Calculated properties

Calculations on the Mg_Al defect in Al2GeTe [I-42d, No. 122] with the study of a defect (r2SCAN, against HSE06's band edges, with one trapped carrier's self-interaction removed) yield a defect formation energy E_f (E_F at midgap, most favorable chemical potentials) of 1.10 eV.